Calculated properties

At the LAK on r2SCAN geometries level, ZnO (P63mc) with Hf on 6.25% of the Zn sites (2.6×10²¹ cm⁻³) (periodic array of neutral dopants, at the undoped r2SCAN lattice, no spin-orbit coupling) (remark: not checked against measurements) shows a ratio of free-electron concentration to dopant concentration of 2.

According to LAK on r2SCAN geometries, fluorine-doped β-Ga₂O₃ (C2/m) at a doping level of 6.3×10²⁰ cm⁻³ (1.11% of the oxygen sites) (neutral dopants periodically arranged on C_s sites adjoining 3 Ga (including 1 tetrahedral), undoped lattice constants from r2SCAN, SOC omitted) (remark: not checked against measurements; another form is close in energy, and other methods may prefer it) has a ratio of free-electron concentration to dopant concentration of 1.

At the TASK on r2SCAN geometries level, SiC (polytype 3C, space group F-43m, dopant As, Si-site dopant occupancy 3.7%, concentration 1.8×10²¹ cm⁻³) (neutral dopants arranged periodically, fixed undoped r2SCAN cell, without spin-orbit interaction) (remark: not checked against measurements) shows a ratio of free-electron concentration to dopant concentration of 1.

According to TASK on r2SCAN geometries, 3C-SiC (F-43m) at a substitutional P doping level of 4.5×10²⁰/cm³ (0.926% of Si sites) (neutral dopants arranged periodically, fixed undoped r2SCAN cell, without spin-orbit interaction) (remark: not checked against measurements) has a ratio of free-electron concentration to dopant concentration of 1.

At the TASK on r2SCAN geometries level, tantalum-doped β-Ga₂O₃ (C2/m) at a doping level of 9.5×10²⁰ cm⁻³ (2.5% of the gallium sites) (periodically repeated neutral dopants, site with 6 O neighbors, r2SCAN lattice constants of the pristine host, no SOC) (remark: not checked against measurements; one dopant per cell can't show mixed charge states) shows a ratio of free-electron concentration to dopant concentration of 1.

At the HSE06 on r2SCAN geometries level, R3m InGaZnO₄ with 25% of the In atoms replaced by Hf (3.1×10²¹ cm⁻³) (layered Ga/Zn ordering, periodically repeated neutral impurities, r2SCAN lattice of the pure host crystal, spin-orbit coupling not included) (remark: not checked against measurements) shows a ratio of free-electron concentration to dopant concentration of 1 and a calculated band gap E_g of the undoped host of 2.996 eV.

According to TASK on r2SCAN geometries, SnO₂ (tetragonal, P42/mnm) with 2.08% Ta occupancy of the Sn site (5.7×10²⁰ cm⁻³) (neutral dopants arranged periodically, fixed undoped r2SCAN cell, without spin-orbit interaction) (remark: not checked against measurements) has a ratio of free-electron concentration to dopant concentration of 1.

At the HSE06 on r2SCAN geometries level, Ge-doped GaAs (F-43m, 8.1×10²⁰ cm⁻³, 3.7% of Ga sites substituted) (neutral dopants arranged periodically, fixed undoped r2SCAN cell, without spin-orbit interaction) (remark: not checked against measurements; one dopant per cell can't show mixed charge states) shows a ratio of free-electron concentration to dopant concentration of 1.

At the HSE06 on r2SCAN geometries level, bulk GaN (P63mc) in which germanium occupies 6.25% of the gallium positions (impurity density 2.7×10²¹ cm⁻³) (neutral dopants arranged periodically, fixed undoped r2SCAN cell, without spin-orbit interaction) (remark: not checked against measurements) shows a ratio of free-electron concentration to dopant concentration of 1 and a calculated band gap E_g of the undoped host of 3.199 eV.

According to TASK on r2SCAN geometries, Ge-substituted R3m InGaZnO₄ (Ga-site fraction 6.25%, dopant density 7.7×10²⁰ cm⁻³) (layered Ga/Zn ordering, periodically repeated neutral impurities, r2SCAN lattice of the pure host crystal, spin-orbit coupling not included) (remark: not checked against measurements) has a ratio of free-electron concentration to dopant concentration of 1.